{"compound": "amorphous In-Zn-O with In:Zn = 1:2", "system": "Zn atom (bonded to 5 O; 3.34 Å from the defect) at an O vacancy holding one H (charge -1; as H on metal; the missing O was bonded to 2 In and 2 Zn; nearest metals Zn at 1.9 Å, Zn at 2.0 Å, In at 2.2 Å, In at 2.4 Å and Zn at 3.3 Å)", "method": "LAK on r²SCAN geometries", "remark": "such values missed their lab check; a learned potential made the glass; it may ionize in a larger cell; metals trap two of the electrons, and in HSE06 such forms are almost never as stable as charge +1; the sign means little, as η is near 1", "⁶⁷Zn NMR quadrupolar coupling parameter C_Q [MHz]": 18.3}
{"compound": "freestanding (001)-oriented ZrO2 thin film 4 cation layers thick, cut from the ferroelectric orthorhombic Pca2_1 phase", "system": "P ∥ c, 1×2 cell, 1 O²⁻ moved (P− face → P+ face) per 53 Å²", "method": "HSE06 on r²SCAN+rVV10 geometries", "remark": "not checked against measurements; it may have no barrier to the lower form; only metastable", "γ_surf (mean of both faces) [J/m2]": 1.76, "ΔE_tot w.r.t. the bulk P21/c phase [meV per cation]": 794.6, "electron potential energy in vacuum outside the positive polar surface minus that outside the negative one [eV]": -0.89}
{"compound": "bare p(2×2) buckled-dimer (100) surface of silicon modified by adding 13.5 fluorine atoms per square nanometer", "system": "recoil ejection of SiF3 from the surface, one run with SiF3 recoiling as a unit at an initial 4.865 eV along the outward normal, bound to the surface by 1 Si–Si bond, its Si starting 1.24 Å below the uppermost atom, 1.18 nm² supercell at 0 K", "method": "r²SCAN molecular dynamics", "magnetic moment summed over the atomic spheres of the SiF3 at 264.44 fs [Bohr magnetons]": 0.46}
{"compound": "the reaction HI* + F* → HF* + I* on Rh(111)", "method": "rev-vdW-DF2", "remark": "not checked against measurements", "reaction energy relative to isolated adsorbed species, without coadsorbate interactions [eV]": -1.82}
{"compound": "OH⁺ + WCl3 + 2e⁻ fragmentation channel of gas-phase WCl3(OH) under electron impact", "method": "r²SCAN-D4//ωB97X-D3(BJ)", "remark": "not checked against measurements", "minimum energy thermochemically required for the reaction at 0 K [eV]": 17.22}
{"compound": "a single B adatom on Ag(111)", "method": "transition-state theory on PBEsol with r²SCAN+rVV10's prefactor", "remark": "the same calculation in r2SCAN+rVV10 missed its lab check on barriers; only a scale, as the barrier is under 3 kT", "single-path hopping rate in the most favorable direction at 25 °C [s⁻¹]": 9.5e+11, "single-path hopping rate in the most favorable direction at 100 °C [s⁻¹]": 1.5e+12, "single-path hopping rate in the most favorable direction at 250 °C [s⁻¹]": 2.4e+12, "single-path hopping rate in the most favorable direction at 400 °C [s⁻¹]": 3.2e+12}
{"compound": "Ge-Ge scission by OH⁻(aq) (Ge model cluster: GeF3-GeH3)", "system": "3 additional explicit H₂O, etchant at 1 mol L⁻¹, associative reaction path", "method": "ωB97M-V/SMD//B3LYP-D4", "remark": "this method missed its lab check; ωB97M-V's barriers for Ge and SiGe are far above those from measured etch rates", "gas-phase electronic term ΔE‡_gas of the Gibbs energy of activation at 25 °C [kJ/mol]": 170.2, "implicit solvation contribution to the free energy barrier at 25 °C [kJ/mol]": -26.8, "zero-point correction to the Gibbs free energy barrier at 25 °C [kJ/mol]": -9.0, "thermal enthalpy contribution to ΔG‡ at 25 °C [kJ/mol]": -3.6, "−TΔS contribution to ΔG‡ at 25 °C [kJ/mol]": 6.9}
{"compound": "additional Br adatom on Mo(110) already carrying 3.6 Br atoms/nm²", "system": "surface cell area 1.12 nm²", "method": "rev-vdW-DF2", "remark": "this method missed its lab check on clean surfaces", "adsorbate binding energy (negative = attractive) [eV]": -3.86, "weakening of adsorption relative to the clean surface (positive if weaker) [eV]": 0.19}
{"compound": "C6H6 elimination from gaseous Mo(C6H6)2⁺ yielding Mo(C6H6)⁺", "method": "ωB97M-V//ωB97X-D3(BJ)", "remark": "not checked against measurements", "dissociation energy D_0 [eV]": 3.94}
{"compound": "Be–Se pair (neutral atoms, isolated)", "system": "lowest electronic state identified", "method": "scalar-relativistic r²SCAN", "highest occupied molecular orbital (HOMO) energy at r = 0.8 Å [eV]": -6.06, "highest occupied molecular orbital (HOMO) energy at r = 0.9 Å [eV]": -6.06, "highest occupied molecular orbital (HOMO) energy at r = 1 Å [eV]": -6.14, "highest occupied molecular orbital (HOMO) energy at r = 1.1 Å [eV]": -6.30, "highest occupied molecular orbital (HOMO) energy at r = 1.2 Å [eV]": -6.55, "highest occupied molecular orbital (HOMO) energy at r = 1.3 Å [eV]": -6.84}
{"compound": "bare tungsten(110)", "system": "reaction MoCl5 → MoCl4* + Cl* at a full inhibitor layer of (dimethylamino)trimethylsilane (bound by SiMe3(NMe2) → SiC5H14N* + ½ H2; 2.0 per nm²), 10 Pa gas pressure, 1.48 nm² cell", "method": "transition-state theory on r²SCAN+rVV10", "remark": "not checked against measurements; from a constrained structure, not a true saddle; the inhibitors move aside, over an unknown barrier; with estimated vibrations", "Arrhenius activation energy at 400 °C, relative to the adsorbed state [eV]": 0.27, "log10(ν / s⁻¹) of the reaction out of the adsorbed state at 400 °C": 13.2, "log10 of the forward rate constant from the adsorbed state (s⁻¹) at 400 °C": 11.2, "log10 of the reverse rate constant in s⁻¹ at 400 °C": 11.6, "log10 of the forward rate per site in s⁻¹ at 400 °C, ignoring the reverse reaction": 4.1}
{"compound": "4H-silicon carbide", "system": "point defect Ir_i, spin magnetic moments of 1 and 0 μB in charge states +2 and +1, respectively, metastable in charge state +1", "method": "r2SCAN", "remark": "one charge is never the lowest (negative U); a lower electronic state was found; other motions may carry the capture; such barriers missed their lab check, and real ones can be far lower", "Marcus barrier height for electron trapping at the defect with charge +2 [eV]": 0.21}
{"compound": "the gas-phase reaction Sn(iPr)4 → SnH(iPr)3 + propene", "method": "r²SCAN-D4//PBE0-D3(BJ)", "remark": "not checked against measurements", "enthalpy of reaction at 298 K [kJ/mol]": 90.6}
{"compound": "amorphous multicomponent oxide with In, Ga and Zn cations in a mole ratio of 2:1:1", "system": "O atom (neighbours Ga at 1.94 Å (which has 4 O), Zn at 2.06 Å (5 O), In at 2.07 Å (6 O), In at 2.23 Å (5 O)), pristine structure from quench run 4", "method": "LAK ΔSCF on r²SCAN geometries", "remark": "not checked against measurements; a learned potential made the glass", "O 1s XPS binding energy shift vs. the mean over O atoms in the defect-free film [eV]": 0.13}
{"compound": "*CHOH → *COH + *H over Ru(10-15)", "method": "rev-vdW-DF2", "d_TS(C-H), breaking bond [Å]": 1.42, "magnitude of the TS imaginary frequency with the slab atoms held fixed [cm-1]": 498, "net Bader charge of the adsorbate at the transition state [e]": -0.32, "zero-point energy correction to the forward activation energy [eV]": -0.11}
{"compound": "AlN(0001) surface terminated by NH2 on three quarters of the top Al and by NH3 on the remaining quarter", "system": "reaction N-H* + Mo(NtBu)2(NMe2)2 → N-Mo(NtBu)2(NMe2)* + HNMe2 (Mo(NtBu)2(NMe2)2 = bis(tert-butylimido)bis(dimethylamido)molybdenum), 10 Pa gas pressure, 1.00 nm² cell", "method": "transition-state theory on ωB97M-V//r²SCAN+rVV10", "remark": "r2SCAN+rVV10 missed its lab check on sticking probabilities; a lower path may exist; the polar slab has an unscreened field", "log10 of the reverse rate constant in s⁻¹ at 250 °C": 12.9, "decadic logarithm of the reaction probability per incident molecule at 250 °C": -12.0}